Task: estimate the HSE06 result for Mg2Sc6CO [Fm-3m, cubic].
Answer: Poisson's ratio (Voigt–Reuss–Hill average) 0.221, longitudinal sound velocity vl (polycrystalline) 7.468 km s⁻¹, S-wave velocity of the polycrystalline material 4.467 km s⁻¹ and elastic Debye temperature θD 553.5 K

Q: What does PBEsol give for Hf2NbRu2Cu [P4mm, tetragonal]?
A: The Poisson's ratio (Voigt–Reuss–Hill average) is 0.331, the longitudinal sound velocity vl (polycrystalline) is 4.934 km s⁻¹, the S-wave velocity of the polycrystalline material is 2.482 km s⁻¹ and the elastic Debye temperature θD is 328.7 K.

Q: What does r2SCAN give for Ba2ZrPtO6 [Fm-3m, cubic]?
A: The Poisson's ratio (Voigt–Reuss–Hill average) is 0.267, the longitudinal sound velocity vl (polycrystalline) is 6.221 km s⁻¹, the S-wave velocity of the polycrystalline material is 3.510 km s⁻¹ and the elastic Debye temperature θD is 483.6 K.

Task: estimate the PBEsol result for Sr6Si2N [Fm-3m, cubic].
Answer: Poisson's ratio (Voigt–Reuss–Hill average) 0.177, longitudinal sound velocity vl (polycrystalline) 4.242 km s⁻¹, S-wave velocity of the polycrystalline material 2.657 km s⁻¹ and elastic Debye temperature θD 282.2 K

Q: What does PBEsol give for MgZnK2F6 [Fm-3m]?
A: The Poisson's ratio (Voigt–Reuss–Hill average) is 0.273, the longitudinal sound velocity vl (polycrystalline) is 6.001 km s⁻¹, the S-wave velocity of the polycrystalline material is 3.353 km s⁻¹ and the elastic Debye temperature θD is 472.5 K.

Q: What does PBEsol give for V3CuN [Pm-3m, cubic]?
A: The Poisson's ratio (Voigt–Reuss–Hill average) is 0.321, the longitudinal sound velocity vl (polycrystalline) is 7.377 km s⁻¹, the S-wave velocity of the polycrystalline material is 3.784 km s⁻¹ and the elastic Debye temperature θD is 560.1 K.

Q: What does HSE06 give for Ti3InB [Pm-3m, cubic]?
A: The Poisson's ratio (Voigt–Reuss–Hill average) is 0.192, the longitudinal sound velocity vl (polycrystalline) is 7.133 km s⁻¹, the S-wave velocity of the polycrystalline material is 4.404 km s⁻¹ and the elastic Debye temperature θD is 575.3 K.

Task: estimate the HSE06 result for VIr7 [Fm-3m, cubic].
Answer: Poisson's ratio (Voigt–Reuss–Hill average) 0.216, longitudinal sound velocity vl (polycrystalline) 5.937 km s⁻¹, S-wave velocity of the polycrystalline material 3.572 km s⁻¹ and elastic Debye temperature θD 490.3 K